When the band of the symmetric N-H stretch of hydrogen-bonded NH2 bonded to Hf and Si (one mode per cell) at the reacting site after the step N-H* + Hf(OMe)4 → N-Hf(OMe)3* + MeOH on β-Si3N4(0001) covered with NH2 (6.0 nm⁻²) and NH (6.0 nm⁻²) (1.5 nm² cell) is calculated with GGA-PBEsol (remark: such values missed their lab check in r2SCAN+rVV10; the product may have lower forms), the harmonic wavenumber is 3277 cm-1.